Computed values

r²SCAN-D4/SMD//B3LYP-D4 predicts that the aqueous SiH2(OH)-Ge(SiH3)3 + F⁻ reaction (Si–Ge cleavage, SiGe cluster model) (associative pathway, 3 additional explicit waters, etchant concentration 1 mol/L) (remark: this method missed its lab check) has a Gibbs energy of the reactant complex relative to the separated reactants (25 °C) of 11.2 kJ/mol, a Gibbs energy of the first transition state relative to the separated reactants (Si-F forms, 25 °C) of 34.6 kJ/mol, a Gibbs energy of the first intermediate relative to the separated reactants (adduct, 25 °C) of 12.9 kJ/mol, a Gibbs energy of the second transition state relative to the separated reactants (Si-Ge breaks, 25 °C) of 42.0 kJ/mol, a Gibbs energy of the second intermediate relative to the separated reactants (with the bond broken and a new group on the center, 25 °C) of -9.6 kJ/mol and a Gibbs energy of the third transition state relative to the separated reactants (H transfer, 25 °C) of 0.1 kJ/mol.
ωB97M-V/C-PCM//B3LYP-D4 gives the aqueous cleavage of the Si-H bond of Si(OSiH3)3-H (a cluster model of silicon's native oxide) by water (helped by NH3) (3 further explicit waters, etchant at 1 mol/L, associative path) (remark: this method missed its lab check) a Gibbs energy of the reactant complex relative to the separated reactants (25 °C) of 46.2 kJ/mol, a Gibbs energy of the first transition state relative to the separated reactants (Si-O forms and H transfer, 25 °C) of 63.2 kJ/mol, a Gibbs energy of the intermediate relative to the separated reactants (adduct, 25 °C) of 44.2 kJ/mol, a Gibbs energy of the second transition state relative to the separated reactants (Si-H breaks and H transfer, 25 °C) of 86.9 kJ/mol and a Gibbs energy of the product complex relative to the separated reactants (25 °C) of -57.5 kJ/mol.
ωB97M-V/SMD//B3LYP-D4 gives aq. H2O2 oxidation of GeH(SiH3)(OH)-SiH3 (Ge-Si bond, SiGe cluster model) (3 additional explicit water molecules, 1 M etchant, stepwise oxidation) (remark: this method missed its lab check) a Gibbs energy of the reactant complex relative to the separated reactants (25 °C) of 18.8 kJ/mol, a Gibbs energy of the first transition state relative to the separated reactants (Si-O forms and 2 H transfers, 25 °C) of 84.4 kJ/mol, a Gibbs energy of the first intermediate relative to the separated reactants (with the bond whole, 25 °C) of 54.1 kJ/mol, a Gibbs energy of the second transition state relative to the separated reactants (Ge-Si breaks, 25 °C) of 87.0 kJ/mol, a Gibbs energy of the second intermediate relative to the separated reactants (with the bond broken and nothing in its place, 25 °C) of 49.9 kJ/mol and a Gibbs energy of the third transition state relative to the separated reactants (Ge-O forms and O-O breaks, 25 °C) of 81.9 kJ/mol.
LC-ωPBE-D3(BJ)/SMD//B3LYP-D4 predicts that the wet chemical oxidation of the Ge-Si bond in SiGe (cluster model GeH(GeH3)2-SiH3) by HO2⁻ in water (3 additional explicit water molecules, 1 M etchant, stepwise oxidation) (remark: this method missed its lab check) has a Gibbs energy of the reactant complex relative to the separated reactants (25 °C) of 14.9 kJ/mol, a Gibbs energy of the first transition state relative to the separated reactants (Si-O forms, 25 °C) of 36.0 kJ/mol, a Gibbs energy of the first intermediate relative to the separated reactants (with the bond whole, 25 °C) of 27.5 kJ/mol, a Gibbs energy of the second intermediate relative to the separated reactants (with the bond broken and nothing in its place, 25 °C) of 36.5 kJ/mol, a Gibbs energy of the third transition state relative to the separated reactants (Ge-O forms and O-O breaks, 25 °C) of 90.9 kJ/mol and a Gibbs energy of the product complex relative to the separated reactants (25 °C) of -405.3 kJ/mol.
LC-ωPBE-D3(BJ)/SMD//B3LYP-D4 predicts that the cleavage of the Si–N bond in the silicon nitride model cluster SiF3-NHSiH3 by aqueous HF2⁻ in the presence of NH4⁺ (extra explicit H2O: 3, etchant: 1 mol/L, preassociated, mechanism: associative) (remark: this method missed its lab check) has a Gibbs energy of the reactant complex relative to the separated reactants (25 °C) of 24.7 kJ/mol, a Gibbs energy of the first intermediate relative to the separated reactants (adduct, 25 °C) of -15.3 kJ/mol, a Gibbs energy of the second transition state relative to the separated reactants (2 H transfers, 25 °C) of 8.3 kJ/mol, a Gibbs energy of the second intermediate relative to the separated reactants (adduct, 25 °C) of -7.2 kJ/mol, a Gibbs energy of the third transition state relative to the separated reactants (Si-F forms, 25 °C) of 0.4 kJ/mol and a Gibbs energy of the third intermediate relative to the separated reactants (adduct, 25 °C) of -79.3 kJ/mol.
LC-ωPBE-D3(BJ)/SMD//B3LYP-D4 predicts that Sc(OH)2(H2O)–NHSc(OH)2(H2O) + H3O⁺(aq) (Sc–N acid hydrolysis, ScN cluster model) (3 additional explicit water molecules, 1 M etchant, hydrolysis) (remark: this method missed its lab check; includes the metal's uptake of water; the metal may hold too few waters; forms with a further bridge, which can be much lower, were left out) has a Gibbs energy of the reactant complex relative to the separated reactants (25 °C) of -99.8 kJ/mol, a Gibbs energy of the transition state relative to the separated reactants (Sc-N breaks and H transfer, 25 °C) of -39.8 kJ/mol and a Gibbs energy of the product complex relative to the separated reactants (25 °C) of -142.0 kJ/mol.
DLPNO-CCSD(T)/CBS//B3LYP-D4 plus ωB97M-V/SMD solvation predicts that In–P bond cleavage in In(OH)2(H2O)-PH2 (a cluster model of InP) by HBr in aqueous solution (3 additional explicit water molecules, 1 M preassociated etchant, incoming ligand binds to the metal first) (remark: this method missed its lab check; includes the metal's uptake of water; the metal may hold too few waters) has a Gibbs energy of the reactant complex relative to the separated reactants (25 °C) of -51.4 kJ/mol, a Gibbs energy of the first transition state relative to the separated reactants (In-Br forms, 25 °C) of -33.8 kJ/mol, a Gibbs energy of the intermediate relative to the separated reactants (with the bond whole and a new group other than water on the metal, 25 °C) of -66.3 kJ/mol, a Gibbs energy of the second transition state relative to the separated reactants (In-O forms, In-P breaks and H transfer, 25 °C) of 58.4 kJ/mol and a Gibbs energy of the product complex relative to the separated reactants (25 °C) of -44.1 kJ/mol.
LC-ωPBE-D3(BJ)/SMD//B3LYP-D4 gives the aqueous cleavage of the Si-F bond of Si(OSiH3)2(OH)-F (a cluster model of fluorinated SiO2) by OH⁻ (associative pathway, 3 additional explicit waters, etchant concentration 1 mol/L) (remark: this method missed its lab check) a Gibbs energy of the reactant complex relative to the separated reactants (25 °C) of -25.0 kJ/mol, a Gibbs energy of the first transition state relative to the separated reactants (Si-O forms and 2 H transfers, 25 °C) of 39.9 kJ/mol, a Gibbs energy of the intermediate relative to the separated reactants (adduct, 25 °C) of -19.2 kJ/mol, a Gibbs energy of the second transition state relative to the separated reactants (Si-F breaks, 25 °C) of -7.5 kJ/mol and a Gibbs energy of the product complex relative to the separated reactants (25 °C) of -31.5 kJ/mol.
ωB97M-V/SMD//B3LYP-D4 gives aqueous-phase Si–N bond scission by F⁻/NH4⁺ in the SiN_x model cluster Si(OH)3-NH2 (extra explicit H2O: 3, etchant: 1 mol/L, preassociated, mechanism: associative) (remark: this method missed its lab check) a Gibbs energy of the reactant complex relative to the separated reactants (25 °C) of 26.0 kJ/mol, a Gibbs energy of the first transition state relative to the separated reactants (Si-F forms and H transfer, 25 °C) of 40.8 kJ/mol, a Gibbs energy of the intermediate relative to the separated reactants (adduct, 25 °C) of -17.5 kJ/mol, a Gibbs energy of the second transition state relative to the separated reactants (Si-N breaks, 25 °C) of -3.4 kJ/mol and a Gibbs energy of the product complex relative to the separated reactants (25 °C) of -18.7 kJ/mol.
ωB97M-V/C-PCM//B3LYP-D4 predicts that aqueous-phase Ga–N bond scission by HF + H3O⁺ in the GaN model cluster Ga(OH)2(H2O)-NHGa(OH)2(H2O) (3 additional explicit water molecules, 1 M preassociated etchant, incoming ligand binds to the metal first) (remark: this method missed its lab check; includes the metal's uptake of water; the metal may hold too few waters; forms with a further bridge, which can be much lower, were left out) has a Gibbs energy of the reactant complex relative to the separated reactants (25 °C) of -24.7 kJ/mol, a Gibbs energy of the first transition state relative to the separated reactants (Ga-F forms, 25 °C) of 1.3 kJ/mol, a Gibbs energy of the intermediate relative to the separated reactants (with the bond whole and a new group other than water on the metal, 25 °C) of -68.7 kJ/mol, a Gibbs energy of the second transition state relative to the separated reactants (Ga-N breaks, 25 °C) of 13.0 kJ/mol and a Gibbs energy of the product complex relative to the separated reactants (25 °C) of -75.3 kJ/mol.
ωB97M-V/C-PCM//B3LYP-D4 predicts that the aqueous cleavage of the Si-O bond of Si(OH)2F-OSi(OH)3 (a cluster model of SiO2) by F⁻ (3 further explicit waters, etchant at 1 mol/L, associative path) (remark: this method missed its lab check) has a Gibbs energy of the reactant complex relative to the separated reactants (25 °C) of -16.6 kJ/mol, a Gibbs energy of the first transition state relative to the separated reactants (Si-F forms, 25 °C) of 6.2 kJ/mol, a Gibbs energy of the intermediate relative to the separated reactants (adduct, 25 °C) of -16.9 kJ/mol, a Gibbs energy of the second transition state relative to the separated reactants (Si-O breaks, 25 °C) of 43.7 kJ/mol and a Gibbs energy of the product complex relative to the separated reactants (25 °C) of -6.1 kJ/mol.
ωB97M-V/C-PCM//B3LYP-D4 predicts that the aqueous cleavage of the Si-H bond of SiH(SiH3)2-H (a cluster model of silicon) by HF with HCl (direct mechanism with no adduct intermediate, 3 additional explicit waters, preformed etchant complex at 1 mol/L) (remark: this method missed its lab check) has a Gibbs energy of the reactant complex relative to the separated reactants (25 °C) of 35.2 kJ/mol, a Gibbs energy of the transition state relative to the separated reactants (Si-F forms, Si-H breaks and 3 H transfers, 25 °C) of 104.6 kJ/mol and a Gibbs energy of the product complex relative to the separated reactants (25 °C) of -39.3 kJ/mol.
ωB97M-V/C-PCM//B3LYP-D4 predicts that the aqueous cleavage of the In-P bond of InCl2(H2O)-PH2 (a cluster model of InP) by OH⁻ (3 further explicit waters, etchant at 1 mol/L, hydrolysis) (remark: this method missed its lab check; includes the metal's uptake of water; the metal may hold too few waters) has a Gibbs energy of the reactant complex relative to the separated reactants (25 °C) of -57.9 kJ/mol, a Gibbs energy of the first transition state relative to the separated reactants (3 H transfers, 25 °C) of 39.4 kJ/mol, a Gibbs energy of the intermediate relative to the separated reactants (with the bond whole and no new group other than water on the metal, 25 °C) of -29.6 kJ/mol, a Gibbs energy of the second transition state relative to the separated reactants (In-P breaks, 25 °C) of -24.6 kJ/mol and a Gibbs energy of the product complex relative to the separated reactants (25 °C) of -27.0 kJ/mol.
ωB97M-V/C-PCM//B3LYP-D4 gives the attack of F⁻(aq) that cleaves the Al–O linkage in Al(OH)2(H2O)–OSi(OH)3 (a molecular model of aluminum silicate) (1 M etchant, 3 more waters treated explicitly, bond from the metal to the incoming group forms first) (remark: this method missed its lab check; includes the metal's uptake of water; the metal may hold too few waters; forms with a further bridge, which can be much lower, were left out) a Gibbs energy of the reactant complex relative to the separated reactants (25 °C) of -25.7 kJ/mol, a Gibbs energy of the first transition state relative to the separated reactants (Al-F forms, 25 °C) of 8.7 kJ/mol, a Gibbs energy of the first intermediate relative to the separated reactants (with the bond whole and a new group other than water on the metal, 25 °C) of -72.3 kJ/mol, a Gibbs energy of the second transition state relative to the separated reactants (2 H transfers, 25 °C) of -4.7 kJ/mol, a Gibbs energy of the second intermediate relative to the separated reactants (with the bond whole and a new group other than water on the metal, 25 °C) of -29.5 kJ/mol and a Gibbs energy of the product complex relative to the separated reactants (25 °C) of -49.1 kJ/mol.
PBE0-D3(BJ)/SMD//B3LYP-D4 predicts that the aqueous cleavage of the B-O bond of B(OH)F-OSi(OH)3 (a cluster model of borosilicate glass) by HF (3 further explicit waters, etchant at 1 mol/L, associative path) (remark: this method missed its lab check) has a Gibbs energy of the reactant complex relative to the separated reactants (25 °C) of 15.4 kJ/mol, a Gibbs energy of the first transition state relative to the separated reactants (B-F forms and H transfer, 25 °C) of 35.3 kJ/mol, a Gibbs energy of the first intermediate relative to the separated reactants (adduct, 25 °C) of -10.5 kJ/mol, a Gibbs energy of the second intermediate relative to the separated reactants (adduct, 25 °C) of 10.2 kJ/mol, a Gibbs energy of the third transition state relative to the separated reactants (B-O breaks, 25 °C) of 31.0 kJ/mol and a Gibbs energy of the product complex relative to the separated reactants (25 °C) of 0.0 kJ/mol.
ωB97M-V/SMD//B3LYP-D4 predicts that the aqueous cleavage of the Ge-Ge bond of GeH2(GeH3)-GeH3 (a cluster model of germanium) by F⁻ with NH4⁺ (direct mechanism with no adduct intermediate, 3 additional explicit waters, preformed etchant complex at 1 mol/L) (remark: this method missed its lab check) has a Gibbs energy of the reactant complex relative to the separated reactants (25 °C) of 23.8 kJ/mol, a Gibbs energy of the first intermediate relative to the separated reactants (with the bond broken and a new group on the center, 25 °C) of 135.5 kJ/mol, a Gibbs energy of the second intermediate relative to the separated reactants (with the bond broken and a new group on the center, 25 °C) of 135.4 kJ/mol, a Gibbs energy of the third transition state relative to the separated reactants (H transfer, 25 °C) of 154.2 kJ/mol and a Gibbs energy of the product complex relative to the separated reactants (25 °C) of 65.6 kJ/mol.